Calculated properties

With binary-encounter-Bethe (BEB) theory on Hartree-Fock orbitals with an ωB97M-V threshold, we obtain for gaseous CrCp(NH2) (name: amido(cyclopentadienyl)chromium) (remark: not checked against measurements) an electron-impact ionization rate constant (Maxwellian EEDF, T_e = 2 eV) of 8.7e-16 m³/s, an electron-impact ionization rate constant (Maxwellian EEDF, T_e = 3 eV) of 5.1e-15 m³/s, an electron-impact ionization rate constant (Maxwellian EEDF, T_e = 5 eV) of 2.7e-14 m³/s and an electron-impact ionization rate constant (Maxwellian EEDF, T_e = 10 eV) of 1.2e-13 m³/s.
Calculations on a Ga atom (bonded to 4 O; 3.91 Å from the defect) at an O vacancy holding one H (charge +1; as H on metal; the missing O was bonded to 1 In and 2 Ga; nearest metals Ga at 1.7 Å, Ga at 2.1 Å, In at 2.5 Å, Ga at 3.0 Å and Zn at 3.6 Å) in amorphous mixed oxide of indium, gallium and zinc in the atomic proportions 3:2:1 with LAK on r2SCAN geometries (remark: such values missed their lab check; a learned potential made the glass; the sign means little, as η is near 1) yield a ⁷¹Ga quadrupolar coupling constant C_Q of 20.9 MHz.
Calculations on adsorbed atomic F on Si-terminated TaSi2(10-12) precovered with 3.9 × 10¹⁴ Cl atoms/cm² (simulation cell of 1.53 nm² in the surface plane) with rev-vdW-DF2 yield a d_min(F–Si), adsorbate F to surface Si of 1.63 Å.
With DD-r2SCAN, we obtain for vanadium replacing titanium in anatase (titanium dioxide) (total magnetization (μB): 1 for q = 0, 2 for q = -1) (remark: such values missed their lab check) a Franck–Condon energy E_FC in final charge state 0, from the ground-state geometry of initial charge state -1 of 0.95 eV, a Huang–Rhys factor in charge state 0, starting from the geometry of charge state -1 of 16, an effective phonon frequency ħΩ for charge state 0 in the 0/-1 configuration coordinate diagram of 53 meV, a Franck–Condon energy E_FC in final charge state -1, from the ground-state geometry of initial charge state 0 of 0.98 eV, a Huang–Rhys factor in charge state -1, starting from the geometry of charge state 0 of 16 and an effective phonon frequency ħΩ for charge state -1 in the 0/-1 configuration coordinate diagram of 53 meV.
With RPBE on r2SCAN+rVV10 geometries, we obtain for a shorted capacitor of tetragonal (P4mm) BaTiO3 (001) between Pt(001) electrodes (17 cation planes thick, ending in TiO2, fcc Pt strained to fit the film, abrupt single-domain model, with Al in place of all the outermost cations at its top interface, polarized toward the top interface) (remark: the same calculation in HSE06 missed its lab check; carriers spilled into the film in r2SCAN+rVV10, so barriers and fields reflect a pinned band edge, not the interface) a Φ_n (P pointing away from the interface) of 0.27 eV, an electron barrier height for polarization directed toward the interface of -0.24 eV, an E_F − E_V at the interface that the polarisation points away from of 1.63 eV and a hole barrier height for polarization directed toward the interface of 2.14 eV.
Calculations on a single interstitial Y atom in a-In2O3 (q = +3, cell-to-cell mean) with r2SCAN (remark: a learned potential made the glass) yield a Bader charge of Y at the transition state of migration of 2.19 e, a net spin moment at the migration saddle point of 0.0 μB, a d_NN(Y) at the migration transition state of 2.11 Å and a host strain energy at the saddle point of the hop of 7.33 eV.
Calculations on aqueous-phase B–O bond breaking in the B(OH)F-OSi(OH)3 borosilicate-glass cluster model by HF and HCl (reactants plus 3 explicit H2O, preformed etchant complex conc. 1 M, associative mechanism) with ωB97M-V/SMD//B3LYP-D4 (remark: this method missed its lab check; the change with temperature is unreliable; rough, as its top isn't a saddle) yield an overall free-energy barrier ΔG‡ (80 °C, largest climb from the reactants or any earlier minimum, even an off-pathway one) of 39.8 kJ mol⁻¹ and a log10(k_Eyring/s⁻¹) per bond at 80 °C with 1 mol/L pre-associated etchant of 7.0.
Calculations on the germanium–vacancy pair in Ta (tantalum) (Im-3m) (in the energetically most favorable arrangement on its migration route) with PBEsol (remark: this method missed its lab check) yield a defect relaxation volume of -11.3 Å^3.
Calculations on ferroelectric Pca21-phase Hf0.5Zr0.5O2 with uncompensated V_O (1.56% of O sites) (film orientation (001), biaxial strain +2%, one Hf16Zr16O63 SQS, switching path: uniform, via Pbcm, oxygen through the cation planes) with r2SCAN (remark: not checked against measurements) yield a ΔE_sw (switching barrier) of 159.0 meV per formula unit, an energy of the polarization-reversed state with respect to the starting state, for a fixed dopant arrangement of -0.3 meV per formula unit and a spontaneous polarization P_s (half the switched charge along c) of 71.4 μC cm⁻².
With transition-state theory on HSE06-D3(BJ)//r2SCAN+rVV10, we obtain for the reaction O-SnI3* + H2O → O-SnI2(OH)* + HI (co-reactant's ligand exchange; following O-H* + SnI4 → O-SnI3* + HI; the grafted Sn is bonded to one O of the surface) on OH-terminated α-cristobalite SiO2(101) with 4.9 OH nm⁻² as single silanols (periodic cell with a 1.63 nm² cross section) (remark: r2SCAN+rVV10 missed its lab check on barriers; the products lie above the transition state; the saddle may be that of another motion) a log10 of the reaction rate per free site (s⁻¹) from the gas phase at 1 Torr and 100 °C of -4.7, a log10 of the reaction rate per free site (s⁻¹) from the gas phase at 1 Torr and 200 °C of -3.6, a log10 of the reaction rate per free site (s⁻¹) from the gas phase at 1 Torr and 300 °C of -2.9, a log10 of the reaction rate per free site (s⁻¹) from the gas phase at 1 Torr and 400 °C of -2.5, a base-10 logarithm of the forward reaction rate constant (s⁻¹) from the adsorbed complex at 100 °C of -2.3 and a base-10 logarithm of the forward reaction rate constant (s⁻¹) from the adsorbed complex at 200 °C of 0.6.
Calculations on an O atom (bonded to 2 In and 2 Zn; 2.52 Å from the defect) at interstitial H (charge -1; as a hydroxyl; nearest metals Zn at 2.1 Å, Zn at 2.3 Å, Zn at 2.4 Å, In at 2.5 Å and In at 2.7 Å) in amorphous mixed oxide of indium, gallium and zinc in the atomic proportions 2:1:3 with LAK on r2SCAN geometries (remark: such values missed their lab check; a learned potential made the glass; the structure isn't a minimum in HSE06; metals trap two of the electrons, and in HSE06 such forms are almost never as stable as charge +1; includes a lasting rearrangement of the glass) yield a ¹⁷O quadrupolar coupling constant C_Q of 3.05 MHz.
With LAK on r2SCAN geometries, we obtain for an O atom (bonded to 1 In and 2 Ga; 3.35 Å from the defect) at an O vacancy (charge 0; the missing O was bonded to 2 In and 1 Ga; nearest metals Ga at 1.7 Å, In at 1.9 Å, In at 2.4 Å, In at 3.0 Å and Ga at 3.1 Å) in amorphous In-Ga oxide (In:Ga = 2:1) (remark: such values missed their lab check; a learned potential made the glass) a ¹⁷O quadrupolar coupling constant C_Q of 4.67 MHz.
With r2SCAN, we obtain for an In atom (bonded to 5 O at 2.07 to 2.15 Å) in amorphous mixed oxide of indium, gallium and zinc in the atomic proportions 5:1:3 (no defects, quench #5) (remark: such values missed their lab check, which had only other elements; a learned potential made the glass) a ¹¹⁵In NMR quadrupolar coupling parameter C_Q of 202 MHz and an electric-field-gradient (EFG) asymmetry η of 0.65.
Calculations on Ni on Sn's site in rutile SnO2 (P42/mnm) (charge -2, spin 1, about D2h symmetry, nucleus: O with 2 Sn at 1.99 to 2.01 Å and 1 Ni at 2.09 Å, 2.09 Å from the atom with the most spin, mean of 4 alike) with DD-PBE0 on HSE06 geometries yield an isotropic hyperfine parameter a for ¹⁷O of -22.5 MHz, a ¹⁷O anisotropic hfi parameter (A∥ − a)/2 of -3.65 MHz, a ¹⁷O quadrupole coupling constant of 6.16 MHz and a spin density integrated over the atom's Voronoi cell of 0.034 electrons.
Calculations on phosphorus replacing carbon paired with a vacancy on the carbon sublattice in 4H-silicon carbide (P6_3mc) (one C(h) and one C(k) site, total magnetic moment 1 μB in charge state +2 and 0 μB in charge state +1, metastable configuration for charge +2) with DD-r2SCAN + one-dimensional multiphonon theory with HSE06 coupling (remark: from an extrapolated curve; other routes probably dominate; such values missed their lab check badly, and real capture can be far faster) yield an electron capture cross-section σ_n at 300 K via direct multiphonon emission, defect charge q = +2 before capture of 1.6e-23 cm².
With r2SCAN+rVV10 on rev-vdW-DF2 geometries, we obtain for an ordered monolayer of the thiol C6HF5S (R-SH → RS* + ½ H2, R = pentafluorophenyl) on clean tungsten (110) surface (3.54 molecules/nm², 2 per cell) (remark: this kind of calculation missed its lab check; such changes were mostly too negative; a packing with broken molecules is lower, so the layer may not last) an overlayer-induced change in work function ΔW of -0.13 eV.
Calculations on the reaction Ge-O + NH3 → Ge-NH2 + H-O of one molecule with one Ge-O bond in amorphous GeO2 (at one 1.76 Å bond picked for a low product, with the attacked Ge bonded to 4 O, and the leaving O to 2 Ge at an angle of 142° to the bond, before the molecule comes) with r2SCAN+rVV10 (remark: a learned potential made the glass) yield a net Bader charge of the germanium atom under attack of 2.54 e and a Bader charge on the leaving O atom of -1.26 e.
With rev-vdW-DF2, we obtain for CH3CH2O adsorbed on Ru(0001) precovered with 1.3 cod per nm² (1.59 nm² cell, cod: 1,5-cyclooctadiene) (remark: this method missed its lab check on clean surfaces; the clean surface's cell may differ in width) a ΔE_ads relative to the clean surface (positive = weaker adsorption) of 0.18 eV.
With r2SCAN+rVV10//rev-vdW-DF2, we obtain for SiH3SiH2 on silicon-terminated tetragonal WSi2(112) with a pre-existing CH3 coverage of 4.8 per nm² (simulation cell of 1.24 nm² in the surface plane) (remark: the same calculation in rev-vdW-DF2 missed its lab check on clean surfaces; the layer rearranges into a higher form than its reference, and a lower one may exist) a formation energy ΔE_f with respect to gaseous SiH4 and H2 of 0.35 eV and a ΔE_ads relative to the clean surface (positive = weaker adsorption) of 1.36 eV.
Calculations on an O atom (bonded to 2 In and 1 Ga; 3.10 Å from the defect) at an O vacancy (charge +2; the missing O was bonded to 3 Ga; nearest metals Ga at 2.1 Å, Ga at 2.4 Å, Ga at 2.5 Å, In at 3.2 Å and Ga at 3.3 Å) in amorphous ternary oxide containing indium and gallium in a mole ratio of 1 to 2 with LAK on r2SCAN geometries (remark: such values missed their lab check; a learned potential made the glass) yield a ¹⁷O quadrupolar coupling constant C_Q of 5.32 MHz.
With r2SCAN on r2SCAN+rVV10 geometries, we obtain for a C atom (bonded to H and 2 C; one of 4 alike) of intact adsorbed benzotriazole on fluorinated monoclinic HfO2(-111) surface (18.3 F/nm²) (adsorbed at an areal density of 0.76/nm²) (remark: the surface is metastable, as it has a lower form; a bond of the surface opens) an initial-state Bader charge of C (no core hole) of 0.05 e, a Bader charge on core-ionised C, counting the hole's positive charge of -1.21 e, an increase in the adsorbate's Bader electron population with the core hole (an overestimate of the charge transfer) of 0.10 and a CLS_max − CLS_min for C 1s over like atoms (initial state) of 0.26 eV.
With r2SCAN, we obtain for a native aluminum interstitial in AlN (aluminum nitride) (total magnetization (μB): 0 for q = +1, 1 for q = 0) (remark: such energies were too low in their lab check) an E_opt (vertical), electron photoionization to the conduction band from charge 0 of 1.42 eV and a vertical emission energy for radiative capture of a hole by the defect in charge state 0 of 3.49 eV.
With optB86b-vdW on r2SCAN geometries, we obtain for zirconium diffusion via vacancies in Mo2C (dimolybdenum carbide) (Pbcn) (on the Mo site, paired with a V_Mo, axes a < c < b) (remark: the same calculation in r2SCAN missed its lab check) an activation energy of diffusion at a fixed vacancy concentration of 2.54 eV.
With HSE06 at r2SCAN's lattice, we obtain for silicon replacing antimony paired with a vacancy on the antimony sublattice in GaSb (gallium antimonide) (charge +2, Cs symmetry, local vibrational mode: the 2nd highest of 3) a vibrational wavenumber in the harmonic approximation using a cell with 64 sites and a single k point of 366 cm-1.
With r2SCAN+rVV10, we obtain for polar Pca2₁ HfO2 with cation-site fractions of 3.12% Mg and 3.12% W (stress-free, single Hf30MgWO64 special quasirandom structure, collective polarization reversal through the Pbcm intermediate with oxygen crossing the cation planes) a volume per cation at the transition state of 32.21 Å^3 and a computed energy gap (at the transition state) of 2.70 eV.
Calculations on the divacancy in diamond (carbon) (total magnetization (μB): 0 for q = +2, 1 for q = +1) with HSE06 (remark: such values missed their lab check) yield a photoluminescence linewidth at 0 K for recombination of a conduction-band electron with the defect in charge state +2 of 0.21 eV.
Calculations on gas-phase ligand exchange between Ti(CH3)3Br and Al(CH3)3 to form Ti(CH3)4 and Al(CH3)2Br with collision-limit rate theory on CCSD(T)//ωB97X-D3(BJ) (remark: not checked against measurements; no saddle was found, and the real rate may be far lower) yield an upper bound on log10 k_HPL at 100 °C (k in cm³/molecule/s) of -14.6, an upper bound on log10 k_HPL at 200 °C (k in cm³/molecule/s) of -13.5, an upper bound on log10 k_HPL at 300 °C (k in cm³/molecule/s) of -12.8 and an upper bound on log10 k_HPL at 400 °C (k in cm³/molecule/s) of -12.2.
Calculations on a slab model of the orthorhombic Pca21 Hf0.5Zr0.5O2 (001) surface (free-standing, 6 cation layers) (2 OH⁻ attached to the positive polar surface and 2 H⁺ to the negative one per 53 Å², 1×2 in-plane supercell, polar c axis, Hf planes alternating with Zr planes) with HSE06 on r2SCAN+rVV10 geometries (remark: not checked against measurements; rough, as the bare film leaves this phase) yield a H2O adsorption energy per pair of charges placed on the faces, relative to the clean slab (negative if exothermic) of -0.626 eV.
Calculations on Ga-for-Ti substitution at one site 2.2 Å below the TiN(100) surface with RPBE on rescaled rev-vdW-DF2 geometries (remark: the same calculation in rev-vdW-DF2 missed its lab check on pure metals) yield a formation energy of substitutional Ga at the Ti site relative to GaH3(g) − 3/2 H2(g) and Ti(s) of 3.22 eV and a ΔE_seg (this site minus the equivalent site at 4.2 Å depth) of 0.12 eV.
With HSE06-D3(BJ)//r2SCAN+rVV10, we obtain for the ligand transfer O* + PCl3 → O-PCl2* + Cl*, which hands Cl to a top Y atom (originally bonded to 5 O) on adsorbate-free Y2O3(111) (bixbyite) (lateral cell area of 1.94 nm²) (remark: not checked against measurements) an adsorption energy of the unreacted molecule (negative = exothermic) of -1.27 eV.
Calculations on the reaction chd* → cyclo[CH2CHCHCHCHCH]* + H* on Mo(110) precovered with 2.3 acac per nm² (1.75 nm² cell, acac: acetylacetonate, chd: 1,3-cyclohexadiene) with r2SCAN+rVV10//rev-vdW-DF2 (remark: the same calculation in rev-vdW-DF2 missed its lab check on clean surfaces' barriers; the layer has a lower arrangement that the search missed; the clean surface's cell may differ in width) yield a ΔΔE_TS (covered − clean, each vs. gas phase) of 1.16 eV.
Calculations on gallium replacing beryllium in bromellite (beryllium oxide) (direction-averaged, q = -1, n_def = 1e20 cm⁻³, carrier-phonon scattering not included) with PBEsol (partly with r2SCAN force constants) + T-matrix and Boltzmann transport (remark: the same calculation in r2SCAN missed its lab check on dopants that give free carriers; the defect's scattering is probably a little low) yield a lattice thermal conductivity κ_L at 200 K of 136 W/m-K, a lattice thermal conductivity κ_L at 400 K of 102 W/m-K and a lattice thermal conductivity κ_L at 600 K of 79.5 W/m-K.